Computed values

ZrNiPdGa (space group F-43m, no. 216) by r2SCAN → dip position in the reflection spectrum 700 nm, dip reflectivity R_dip 39 %
Ti5Rh4Ir (space group P4/mmm, no. 123) by r2SCAN → dip position in the reflection spectrum 520 nm, dip reflectivity R_dip 49 %
SrPtAgAl5 (space group Imm2) by r2SCAN → dip position in the reflection spectrum 720 nm, dip reflectivity R_dip 54 %
YScRh2 (space group P4/mmm) by r2SCAN → dip position in the reflection spectrum 450 nm, dip reflectivity R_dip 28 %
BaRh2In2 (space group I4/mmm, no. 139) by r2SCAN → dip position in the reflection spectrum 600 nm, dip reflectivity R_dip 49 %
Sr3Au2Al7 (space group R-3m) by r2SCAN → dip position in the reflection spectrum 410 nm, dip reflectivity R_dip 53 %
Hf2BCl2 (space group R-3m) by r2SCAN+rVV10 → dip position in the reflection spectrum 420 nm, dip reflectivity R_dip 16 %
Y2ScCu4Ge4 (space group Immm, no. 71) by r2SCAN → dip position in the reflection spectrum 560 nm, dip reflectivity R_dip 46 %